{"compound": "F occupying the oxygen site in amorphous 1:3:2 In-Ga-Zn oxide", "system": "substituting for O that had Ga neighbors at 1.86, 1.87 and 2.19 Å and one In at 2.30 Å, Fermi energy at the conduction band edge, with respect to ½F₂ and ½O₂", "method": "DD-PBE0", "remark": "a learned potential made the glass; not checked against measurements; one site in one model; the ion has left its site, so it's more like an interstitial near a neutral vacancy", "energy required to form the defect in charge state -1 [eV]": -0.35}
{"compound": "bare α-Al2O3(0001)", "system": "surface O atom (bonded to 3 Al, and to Si of the adsorbate; level with the adsorbate-free surface's top heavy atom) beside reacted trisilylamine (split into H8NSi3 (on Al and O) and H (on Al)), coverage 0.73 per nm²", "method": "r²SCAN on r²SCAN+rVV10 geometries", "remark": "other products may be lower", "ground-state Bader charge of O [e]": -1.67, "final-state partial charge on O from Bader analysis, including the charge of the core hole [e]": -0.97}
{"compound": "dissociative electron capture by gaseous RuCl₂Br to give RuClBr⁻ and atomic chlorine", "method": "CCSD(T)//ωB97X-D3(BJ)", "remark": "not checked against measurements", "thermodynamic energy threshold E_thr at 0 K [eV]": -0.29}
{"compound": "aqueous conversion of [CoF3(H2O)2]⁻ (trigonal bipyramidal, quartet) to [CoF3(H2O)]⁻ (tetrahedral, quartet)", "system": "balanced with H2O(l)", "method": "r²SCAN-D4/SMD//B3LYP-D4 with no outer waters", "remark": "not checked against measurements", "standard ΔG at 25 °C [kJ/mol]": -5.1}
{"compound": "gaseous TeH(SiMe3)", "system": "name: hydrido(trimethylsilyl)tellurium", "method": "ωB97M-V//ωB97X-D3(BJ)", "remark": "the ion is at best metastable", "Te 5p contribution to the orbital occupied by the extra electron at the optimized anion geometry [%]": 46, "H 1s contribution to the orbital occupied by the extra electron at the optimized anion geometry [%]": 43, "proportion of the added electron's orbital lying outside the occupied shells of the free atoms at the optimized anion geometry [%]": 9, "rms radius of the anion orbital holding the extra electron after geometry relaxation [Å]": 2.2}
{"compound": "bare α-MoO3(010)", "system": "ligand transfer O* + CF4 → O-CF3* + F*, which hands F to a top Mo atom (originally bonded to 6 O), 1.29 nm² cell", "method": "ωB97M-V//r²SCAN+rVV10", "remark": "not checked against measurements; the slab may be too thin", "E_ads before reaction (negative = bound) [eV]": -0.21, "product energy with respect to the separated reactants [eV]": 0.58}
{"compound": "4H-silicon carbide", "space_group": "P6₃mc, hexagonal", "system": "complex of O substituting for C and Al substituting for Si, 4H polytype, charge -1, C1 symmetry, local vibrational mode: the only one, mainly a stretch of Si-O, in a phonon gap", "method": "HSE06 at r²SCAN's lattice", "remark": "its lab check passed, but had no case like this; the structure may be metastable in r2SCAN", "harm. freq. [1/cm]": 725}
{"compound": "non-crystalline In–Ga–Zn oxide with [In]:[Ga]:[Zn] = 1:2:1", "system": "Ga atom (neighbours O at 1.75, 1.83, 1.84 and 2.17 Å; nearest metal Ga at 2.77 Å; 2.64 Å from the defect) at an O vacancy (charge +2; the missing O was bonded to 3 Ga; nearest metals Ga at 2.5 Å, Ga at 2.6 Å, Ga at 2.8 Å, Zn at 3.5 Å and Ga at 3.6 Å)", "method": "DFT-r2SCAN", "remark": "not checked against measurements; a learned potential made the glass; includes a lasting rearrangement of the glass; without the cell's charged background, about 0.2 eV higher per unit of positive charge; with the core hole its sign may differ", "Ga 1s XPS binding energy shift (initial-state approximation) referenced to the mean of all Ga sites in the defect-free film [eV]": 0.39, "initial-state ΔBE(Ga 1s) vs. the same atom without the defect [eV]": 0.68}